First-principles data

the reaction Ru(cymene)(chd)* → Ru(cyclo[CH2CHCHCHCHCH])(cymene)* + H* on Ru(10-15) precovered with 5.9 CO per nm², 1.69 nm² cell, chd: 1,3-cyclohexadiene, cymene: p-cymene / rev-vdW-DF2 (remark: this method missed its lab check on clean surfaces' barriers; the barrier may be too high, as the path starts above the reactants' lowest state) / transition-state destabilization relative to the clean surface, both energies referenced to the gas (positive = less stable) 1.70 eV
the reaction Rh(EtCp)(cod)* → Rh(cod)* + (EtCp)* on Rh(111) precovered with 7.6 O per nm², 1.57 nm² cell, cod: 1,5-cyclooctadiene / r²SCAN+rVV10//rev-vdW-DF2 (remark: the same calculation in rev-vdW-DF2 missed its lab check on clean surfaces' barriers; the layer has a lower arrangement that the search missed; the layer rearranges into a higher form than its reference, and a lower one may exist; the search may have missed a lower arrangement of the layer; the clean surface's value is doubtful; the saddle is mainly another motion than the bond's breaking; the slab's lower magnetic state isn't used; it binds differently on the clean surface) / transition-state destabilization relative to the clean surface, both energies referenced to the gas (positive = less stable) 0.71 eV